Relaxed structures from a DFT study of the etch step (*N)2(*NH)Si(OH) + HF(g) + NH3(g) → (*N)2(*NH)SiF + H2O(g) + NH3(g) (HF replacing OH, with NH3 as the proton's relay) on β-Si3N4(0001) with 6.0 OH and 6.0 NH per nm²

They can include metastable forms, forms that only their symmetry keeps from distorting, and reference structures, such as a clean host or a free molecule. Many lattices were held, and may come from another functional. Learned potentials proposed many of the starting structures, and made any amorphous part.

A slab (1 F, 40 H, 61 N, 9 O and 45 Si atoms), relaxed in r2SCAN+rVV10 with the first 60 atoms held:
156
Lattice="13.1581 0 0 -6.5791 11.3953 0 0 0 27.5" pbc="T T F"
H 10.907 0.976 6
H 6.859 1.361 6
H 1.971 1.461 6
H 4.328 4.775 6
H 0.28 5.159 6
H 8.55 5.26 6
H -2.251 8.573 6
H 6.859 8.958 6
H 1.971 9.058 6
H 4.546 1.866 6.36
H -0.657 2.727 6.36
H 9.269 3.005 6.359
H -2.033 5.664 6.36
H 5.922 6.525 6.36
H 2.689 6.803 6.359
H 4.546 9.463 6.36
H -0.657 10.323 6.36
H -3.89 10.602 6.359
N 8.772 0 7.197
Si 10.487 0.212 7.197
Si 7.731 1.379 7.197
Si 1.52 2.207 7.197
N -0.203 2.392 7.197
N 4.609 2.426 7.197
N 8.752 2.779 7.197
N 2.193 3.798 7.197
Si 3.908 4.011 7.197
Si 1.152 5.177 7.197
Si 8.099 6.006 7.197
N -1.97 6.225 7.197
N 6.376 6.191 7.197
N 2.173 6.577 7.197
N -4.386 7.597 7.197
Si -2.672 7.809 7.197
Si 7.731 8.975 7.197
Si 1.52 9.804 7.197
N -0.203 9.989 7.197
N 4.609 10.023 7.197
N -4.406 10.375 7.197
N 4.386 0 8.649
N 10.985 1.02 8.649
N 1.97 1.372 8.649
N 6.783 1.406 8.649
Si 5.059 1.591 8.649
Si -1.152 2.42 8.649
Si 9.251 3.586 8.649
N -2.193 3.799 8.649
N 4.406 4.818 8.649
N 0.203 5.205 8.649
N 8.549 5.171 8.649
Si -1.52 5.389 8.649
Si 5.427 6.218 8.649
Si 2.672 7.384 8.649
N 4.386 7.597 8.649
N -2.173 8.617 8.649
N 1.97 8.969 8.649
N 6.782 9.003 8.649
Si 5.059 9.188 8.649
Si -1.152 10.017 8.649
Si -3.908 11.183 8.649
Si 10.485 0.205 10.103
Si 7.736 1.386 10.096
Si 1.508 2.209 10.097
N -0.218 2.401 10.101
N 4.613 2.408 10.097
N 8.749 2.794 10.093
N 2.193 3.801 10.123
Si 3.914 3.995 10.096
Si 1.162 5.191 10.098
Si 8.09 6.008 10.1
N -1.961 6.21 10.099
N 6.362 6.188 10.1
N 2.189 6.59 10.099
N -4.381 7.598 10.114
Si -2.661 7.796 10.095
Si 7.741 8.983 10.096
Si 1.507 9.803 10.1
N -0.219 9.988 10.096
N 4.617 10.012 10.1
N -4.397 10.389 10.101
N 2.189 11.391 10.113
N 10.947 1.022 11.55
N 1.986 1.391 11.543
N 6.789 1.405 11.539
N -2.153 8.588 11.547
Si 5.075 1.579 11.557
Si -1.181 2.408 11.556
Si 9.232 3.597 11.558
N 10.949 3.803 11.63
N 4.416 4.785 11.552
N 0.216 5.217 11.552
N 8.537 5.185 11.556
Si -1.508 5.373 11.556
Si 5.42 6.195 11.562
Si 2.68 7.405 11.56
N 1.948 8.968 11.551
N 6.801 9.006 11.552
Si 5.077 9.193 11.566
Si -1.152 10 11.562
Si -3.909 11.206 11.557
N 4.401 7.593 11.657
N -2.191 11.385 11.662
N -0.181 2.385 12.937
N 8.711 2.744 12.937
N 4.591 10.081 12.928
Si 10.466 0.224 13.026
Si 7.724 1.363 13.007
Si 1.502 2.21 13.004
N 4.551 2.433 12.963
Si 3.878 4.008 13.012
Si 1.153 5.157 13.009
Si 8.128 6.006 13.025
N -1.993 6.233 12.981
N 6.419 6.193 12.978
N 2.201 6.513 12.951
Si -2.676 7.814 13.007
Si 7.74 8.956 12.993
Si 1.554 9.808 13.027
N -0.161 10.01 12.97
N -4.404 10.343 12.976
N 8.762 0.003 13.145
N -4.373 7.602 13.118
N 2.174 3.788 13.166
H 4.102 1.804 13.628
H -2.507 5.617 13.616
H 2.965 6.437 13.623
H 6.1 6.919 13.62
H -3.61 10.225 13.61
H -0.452 10.747 13.615
H -0.702 1.95 13.703
H 9.314 2.878 13.757
H 4.632 9.562 13.798
H -0.603 5.838 14.091
H 1.806 0.41 14.184
H 6.029 1.976 14.244
H 5.269 5.176 14.213
H 1.848 8.016 14.237
H -1.309 9.028 14.2
O 6.738 1.314 14.313
O 1.94 1.366 14.34
O 4.352 4.867 14.321
O 0.177 5.28 14.33
O -2.218 8.687 14.312
O 6.729 8.908 14.301
O 2.022 8.966 14.341
O 11.045 0.973 14.356
O 8.698 5.342 14.396
H 8.739 4.409 14.643
H 10.5 1.679 14.794
H 7.173 8.603 15.1
F 10.032 3.089 15.342
H -0.307 4.032 15.393
H -1.831 3.245 15.762
H -0.288 2.428 15.89
N -0.747 3.327 16.026
H -0.629 3.615 16.991
